Computed values

crystal	symmetry	theory	result
RbSm2Ag3Se5	Cmcm, #63	r2SCAN+rVV10	E_f -1.3 eV per atom
Y4RhAu3	P4/mmm, #123	r2SCAN	modulus of rigidity 33.4 GPa; Young's modulus of elasticity 90.2 GPa; Poisson coefficient 0.35; crystallographic density D_x 9.79 g cm⁻³; hydrostatic bulk modulus 99.6 GPa; universal elastic anisotropy index 0.03
MgAuZn2	I-4m2, #119	r2SCAN	ħω_p 7.65 eV; Fermi velocity v_F (rms) 12.6 ×10⁵ m/s; ρ_0λ product 10.9 ×10⁻¹⁶ Ω m²; smallest principal plasma frequency 6.87 eV; highest plasma frequency ω_p in any direction 8.02 eV; resistivity × MFP along the best axis 10.3 ×10⁻¹⁶ Ω m²
Sr2HgOsO6	R3, #146	r2SCAN	volume 16 Å³/atom